tetragonal N5Nb2Ti3 (space group I4/mmm, No. 139), +2% uniaxial strain parallel to [100] by r2SCAN meta-GGA → average volume per atom 10.1 Å³ per atom
CoAl2Ni (space group Cm) by DFT (PBEsol) → average volume per atom 11.8 Å³ per atom